Computed values

Q: What does r2SCAN+rVV10 give for AlRhBr2Cl4 (space group P-1)?
A: The magnetic moment is 0.00 μ_B/atom.